{"compound": "triclinic Na2AgHgF8", "space_group": "#2", "method": "r2SCAN", "energy separation between the spin-up and spin-down valence band maxima [eV]": 0.62, "opposite-spin CBM relative to the overall CBM [eV]": 0.49}
{"compound": "CePO4", "space_group": "P6222", "method": "r²SCAN+U", "energy separation between the spin-up and spin-down valence band maxima [eV]": 0.02, "opposite-spin CBM relative to the overall CBM [eV]": 0.06}
{"compound": "rhombohedral CdMn2SnO6", "space_group": "#146", "method": "r²SCAN+U", "energy separation between the spin-up and spin-down valence band maxima [eV]": 1.53, "opposite-spin CBM relative to the overall CBM [eV]": 0.96}
{"compound": "tetragonal Fr3VOF5", "space_group": "#107", "method": "r²SCAN+U", "energy separation between the spin-up and spin-down valence band maxima [eV]": 2.36, "opposite-spin CBM relative to the overall CBM [eV]": 0.74}
{"compound": "orthorhombic GaNb4Te6Se2", "space_group": "#44", "method": "r²SCAN+rVV10", "energy separation between the spin-up and spin-down valence band maxima [eV]": 0.19, "opposite-spin CBM relative to the overall CBM [eV]": 0.10}
{"compound": "rhombohedral MnTi3V2(PO4)6", "space_group": "#146", "method": "r²SCAN+U", "energy separation between the spin-up and spin-down valence band maxima [eV]": 0.34, "opposite-spin CBM relative to the overall CBM [eV]": 0.13}
{"compound": "monoclinic EuInGe2O7", "space_group": "#5", "method": "r2SCAN", "energy separation between the spin-up and spin-down valence band maxima [eV]": 0.47, "opposite-spin CBM relative to the overall CBM [eV]": 2.62}
{"compound": "monoclinic Cu5SnO4(BO3)2", "space_group": "#14", "method": "r²SCAN+U", "energy separation between the spin-up and spin-down valence band maxima [eV]": 0.09, "opposite-spin CBM relative to the overall CBM [eV]": 0.11}
{"compound": "rhombohedral KLi2VCl6", "space_group": "#148", "method": "r²SCAN+U+rVV10", "energy separation between the spin-up and spin-down valence band maxima [eV]": 1.00, "opposite-spin CBM relative to the overall CBM [eV]": 1.21}
{"compound": "triclinic C14H14CuN4O6", "space_group": "#2", "method": "r²SCAN+rVV10", "energy separation between the spin-up and spin-down valence band maxima [eV]": 0.41, "opposite-spin CBM relative to the overall CBM [eV]": 0.08}
{"compound": "triclinic Fe4O5F3", "space_group": "#2", "method": "r²SCAN+U", "energy separation between the spin-up and spin-down valence band maxima [eV]": 0.12, "opposite-spin CBM relative to the overall CBM [eV]": 1.26}
{"compound": "FrMnF4", "space_group": "P4/n", "method": "r²SCAN+U", "energy separation between the spin-up and spin-down valence band maxima [eV]": 2.11, "opposite-spin CBM relative to the overall CBM [eV]": 1.78}
{"compound": "hexagonal CsNpO2(CO3)", "space_group": "#194", "method": "r²SCAN+U", "energy separation between the spin-up and spin-down valence band maxima [eV]": 1.34, "opposite-spin CBM relative to the overall CBM [eV]": 0.27}
{"compound": "double perovskite Ba2YbTaO6", "method": "r2SCAN", "energy separation between the spin-up and spin-down valence band maxima [eV]": 0.44, "opposite-spin CBM relative to the overall CBM [eV]": 2.57}
{"compound": "trigonal NaCoScCl6", "space_group": "#163", "method": "r²SCAN+U", "energy separation between the spin-up and spin-down valence band maxima [eV]": 0.04, "opposite-spin CBM relative to the overall CBM [eV]": 0.65}
{"compound": "Np(BF4)3", "space_group": "P63/m", "method": "r²SCAN+U", "energy separation between the spin-up and spin-down valence band maxima [eV]": 3.60, "opposite-spin CBM relative to the overall CBM [eV]": 0.88}
{"compound": "rhombohedral K2TlPu3O12", "space_group": "#166", "method": "r²SCAN+U", "energy separation between the spin-up and spin-down valence band maxima [eV]": 0.06, "opposite-spin CBM relative to the overall CBM [eV]": 0.11}
{"compound": "tetragonal BiSnMoO6", "space_group": "#102", "method": "r²SCAN+U", "energy separation between the spin-up and spin-down valence band maxima [eV]": 0.63, "opposite-spin CBM relative to the overall CBM [eV]": 0.40}
{"compound": "rhombohedral Eu6TeO12", "space_group": "#148", "method": "r2SCAN", "energy separation between the spin-up and spin-down valence band maxima [eV]": 1.25, "opposite-spin CBM relative to the overall CBM [eV]": 2.51}
{"compound": "CeYS3", "space_group": "Pnma", "method": "r2SCAN", "energy separation between the spin-up and spin-down valence band maxima [eV]": 1.09, "opposite-spin CBM relative to the overall CBM [eV]": 0.01}
{"compound": "triclinic SrCu(SeO4)2", "space_group": "#2", "method": "r²SCAN+U", "energy separation between the spin-up and spin-down valence band maxima [eV]": 0.24, "opposite-spin CBM relative to the overall CBM [eV]": 1.38}
{"compound": "rhombohedral NiMnF6", "space_group": "#148", "method": "r²SCAN+U", "energy separation between the spin-up and spin-down valence band maxima [eV]": 0.28, "opposite-spin CBM relative to the overall CBM [eV]": 0.96}
{"compound": "monoclinic Sr2InWO6", "space_group": "#14", "method": "r²SCAN+U", "energy separation between the spin-up and spin-down valence band maxima [eV]": 2.47, "opposite-spin CBM relative to the overall CBM [eV]": 0.43}
{"compound": "CsSrCrCl6", "space_group": "P312", "method": "r²SCAN+U+rVV10", "energy separation between the spin-up and spin-down valence band maxima [eV]": 0.19, "opposite-spin CBM relative to the overall CBM [eV]": 1.35}